Simulation summary

Task: estimate the DFT-PBEsol result for Ti at the Σ7 symmetric tilt grain boundary with [0001] tilt axis and (21-30) boundary plane in hcp Ru (one impurity atom per 0.61 nm²) (remark: only its sign in r2SCAN was checked against measurements; the host has moments that may be an artifact).
Answer: Rice-Wang ΔW_sep per solute, no solute migration to a better surface site after cleavage (< 0 embrittling) 0.17 eV

Task: estimate the RPBE result for Nb at the [001] Σ13 (510) symmetric tilt grain boundary in bcc Mo (one impurity atom per 0.76 nm²) (remark: only its sign in r2SCAN was checked against measurements).
Answer: change in Griffith work of interfacial separation per solute atom (Rice-Wang, negative if embrittling), solute at the energetically preferred site on either fracture surface 0.36 eV

Q: What does DFT-r2SCAN give for As substituting for Si at the coincidence interface of tetragonal MoSi2(110) with Si-terminated 3C-SiC(111) (one solute atom per 0.71 nm², matched at 4:9 surface cells, rotated by 0.1°, SiC strained by -2% and -2.3%) (remark: this method missed its lab check; an idealized interface, with no sites tried inside the SiC; includes a transfer of charge that parted faces wouldn't have)?
A: The Δ(2γ_int) per solute atom in the Rice-Wang model, solute on the SiC fracture surface (negative = embrittling) is -1.41 eV and the solute-induced change in the work of separation per unit area, with the solute left on the SiC fracture surface is -0.32 J/m2.

Q: What does DFT-r2SCAN give for Cl solute at the Σ5(310)[001] STGB in fcc Cu (one impurity atom per 0.81 nm²) (remark: only its sign was checked against measurements)?
A: The Rice-Wang ΔW_sep per solute, no solute migration to a better surface site after cleavage (< 0 embrittling) is -2.66 eV and the Δ(2γ_int), solute left at its as-cleaved site is -0.53 J/m2.